DFT results

Crystal, Case, Method, Remark, Result
4H-silicon carbide, "vacancy on the C sublattice, 4H polytype, charge -1, spin 1/2, on the quasi-cubic site of C, about Cs symmetry, nucleus: C with 4 Si at 1.86 to 1.89 Å, 3.73 Å from the atom with the most spin, mean of 2 alike", HSE06, -, smallest-magnitude principal value of the ¹³C hyperfine tensor 0.95 MHz; intermediate-magnitude principal value of the ¹³C hyperfine tensor 1.35 MHz; principal ¹³C hyperfine coupling constant of largest magnitude 4.24 MHz; core-polarization correction to the ¹³C Fermi-contact hyperfine coupling -1.01 MHz
rocksalt MgO with 4 Mg replaced by Sr in a supercell of 16 formula units, "single SQS, relaxed to zero stress", HSE06 on r²SCAN+rVV10 geometries, not checked against measurements, energy relative to 0.75 rock-salt MgO + 0.25 rock-salt SrO 417.4 meV per formula unit
monoclinic (P21/c) HfO2 with Nd on 6.25% of the cation sites and compensating vacancies on 1.56% of the O sites, "clamped to the polar phase's (001) plane at +2% biaxial strain, in its own lowest orientation, one quasi-random Hf30Nd2O63 cell", PBEsol, not checked against measurements, "average low-frequency dielectric constant at constant strain 18.6; clamped out-of-plane static permittivity, with the long and twofold axes both in the film plane 21.1; tr(ε_∞)/3 4.90; smallest eigenvalue of the static ε_r tensor at zero strain change 15.7; intermediate principal low-frequency dielectric constant at constant strain, ionic plus electronic 18.8; ε_max^S (static, largest principal value) 21.2"
SiH2I adsorbed on Ru/Si-terminated CsCl-type RuSi(110) precovered with 6.2 CO per nm², 0.97 nm² cell, optB88-vdW//rev-vdW-DF2, the same calculation in rev-vdW-DF2 missed its lab check on clean surfaces, "ΔE_f (vs. SiH₄(g), HI(g), H₂(g)) -1.83 eV; adsorption energy difference from the bare surface (positive if weaker) 0.44 eV"